We ran one-shot HSE06 on r2SCAN+rVV10 orbitals and geometries on a free-standing (112) film of 8 cation layers cut from tetragonal (P42/nmc) Hf0.5Zr0.5O2 (indexed on a 3.6 × 3.6 × 5.2 Å cell, Hf and Zr in alternate planes, in-plane lattice relaxed, with areas as cut, bare) (remark: not checked against measurements) and found that its energy of the crystal that it was cut from relative to the bulk monoclinic (P21/c) phase is 125.9 meV per cation.
We ran B2GP-PLYP-D3(BJ)//ωB97X-D3(BJ) on the gas-phase ion-pair formation e⁻ + SiF3(StBu) → SiF3⁻ + StBu⁺ (rearranged) + e⁻ (remark: not checked against measurements) and found that its thermochemical threshold energy at 0 K is 8.05 eV.
We ran r2SCAN+rVV10//rev-vdW-DF2 on the reaction SiH3Br* → SiH2Br* + H* on Si-terminated NbSi2(10-12) (remark: the same calculation in rev-vdW-DF2 missed its lab check; it probably has a faster way to split; the top lies below the separated reactants or products) and found that its activation barrier from the adsorbed reactant is -0.05 eV and its energy of the transition state relative to the gas-phase reactant is -1.08 eV.
When a C atom (bonded to H and 2 N) of intact adsorbed 1,2,4-triazole on bare Mo(110) (coverage 0.89 per nm²) is calculated with PBEsol ΔSCF on r2SCAN+rVV10 geometries (remark: not checked against measurements), the core-level C 1s binding-energy shift (relative to C bonded to H and 2 N in gaseous triazole, 1.32 and 1.36 Å from its heavy neighbours, after adding the adsorbate-free surface's work function) is -1.57 eV.